Simulation summary

Formula, Space group, System, Functional, Remark, Result, observed
rhombohedral GaF3, -, -, r2SCAN, -, volumetric mass density 4.57 g cm⁻³; energy above the lowest-energy combination of other phases -1028 meV per atom; cohesive energy (E_coh) 4.27 eV per atom, "density = 4.47 g/cm³ (trigonal, heated in F2 at 630 C), cohesive energy = 4.35 eV per atom (heats of formation)"
B4 Cs5 O12 Sc2 Tl1, "P1, no. 1", temperature: 300, Boltzmann equation in r²SCAN, -, "mean phonon thermal conductivity at 300 K calculated with the r2SCAN functional 0.52 W m⁻¹ K⁻¹; r2SCAN BTE phonon thermal conductivity κph in the direction of poorest heat conduction at 300 K 0.39 W m⁻¹ K⁻¹; highest-to-lowest directional ratio of lattice thermal conductivity κl at 300 K obtained by solving the BTE with r2SCAN force constants 1.52; mean ratio of phonon line width to phonon frequency at 300 K (DFT-BTE, r2SCAN) 7.08 %; off-diagonal fraction κOD/κL at 300 K (BTE, r2SCAN) 47.31 %", -
Ag1 Cr1 F3 O3 V1, "Pnma, no. 62", -, r²SCAN+U, -, magnetization M 0.0 μB per atom, -
Li2 Nb1 O6 Ta1, "R3, no. 146", -, HSE06, -, atomic volume 11 Å³ per atom, -
As2 Si1 Zn1, "I2_12_12_1, no. 24", -, r²SCAN+rVV10, -, volumetric mass density 4.76 g cm⁻³; cohesive energy (E_coh) 3.41 eV per atom, "As2 Si1 Zn1 (chalcopyrite, I-42d): density = 4.7 g/cm³"
La3Al5O12, Ia-3d, -, r2SCAN, -, first-step mass uptake from ice 2.4 %, -
Ge1 Pb1 Sn1 Te3, "P3m1, no. 156", -, r²SCAN+rVV10, -, atomic volume 31 Å³ per atom, -
Ca1 Pb1 Se3 Sn1, "P3m1, no. 156", -, r²SCAN+rVV10, -, calculated bandgap 0.8 eV, -
Bi1 F6 O1 Ta1, "Aem2, no. 39", -, r²SCANh, -, heat of formation -3.0 eV per atom, -
Ca1 S3 Ta1, "Pnma, no. 62", -, r2SCAN, -, bulk elastic modulus 70 GPa, -
Br1 Cl1 F4 V2, "P2/m, no. 10", -, r²SCAN+U+rVV10, without scattering by spins, "κL along a at 300 K (BTE, r2SCAN+U) 2.18 W m⁻¹ K⁻¹; κ_lat,b (300 K, BTE, r²SCAN+U) 4.73 W m⁻¹ K⁻¹; lattice thermal conductivity along the c axis at 300 K (BTE, r2SCAN+U) 2.58 W m⁻¹ K⁻¹; r2SCAN+U BTE mean phonon thermal conductivity at 300 K neglecting phonon-isotope scattering 3.17 W m⁻¹ K⁻¹; lattice thermal conductivity along the most conductive direction at 300 K (dispersion-corrected r2SCAN+U) 4.7 W m⁻¹ K⁻¹", -
Ca1 Co1 Ge1, "P4/nmm, no. 129", -, r2SCAN, -, magnetization M 0.0 μB per atom, -